Calculated properties

With rev-vdW-DF2, we obtain for the saddle-point configuration for an inward H hop at the (Co,Si)-terminated CoSi2(110) surface (9.9 at./nm² of adsorbed H (8 per simulation cell), path linking the weakest-bound atom's most stable surface and subsurface (to 2.15 Å depth) sites, others as surface spectators) (remark: rough, as the saddle is mainly a motion of other atoms; the saddle leads to a state with another adatom moved) a vibrational frequency of H in the fixed host (lower of two modes across the path) of 596 cm⁻¹ and a vibrational frequency of H in the fixed host (higher of two modes across the path) of 1780 cm⁻¹.

Calculations on an added hydrogen atom in amorphous Ru80P20 (one structural model, bottleneck (highest saddle) of the easiest percolating pathway, distances to Ru: 1.70, 1.72, 1.82 Å) with r2SCAN meta-GGA (remark: a learned potential made the glass; no mode is imaginary here, as the unstable one also moves the host) yield a vibrational frequency of H in the fixed host (lowest of three modes) of 541 cm⁻¹, a vibrational frequency of H in the fixed host (middle of three modes) of 1281 cm⁻¹ and a vibrational frequency of H in the fixed host (highest of three modes) of 1659 cm⁻¹.